Computed values

Within r²SCAN on r²SCAN+rVV10 geometries, a surface Cu atom (bonded to 9 Cu, and to Si of the adsorbate; level with the adsorbate-free surface's top heavy atom) beside reacted SiH2Br2 (split into BrH2Si (on Cu) and Br (on Cu)) on clean (111) surface of copper (at a coverage of 1.14/nm²) (remark: other products may be lower) is found to have a Bader charge of Cu (ground state) of -0.10 e and a Bader charge of Cu (with the core hole, counting its charge) of 0.42 e.